{"compound": "Al6 As2 N3 P1", "space_group": "Cm, monoclinic", "system": "-4.5% uniaxial strain along [001]", "method": "r²SCAN+rVV10", "theoretical band gap [eV]": 0.49}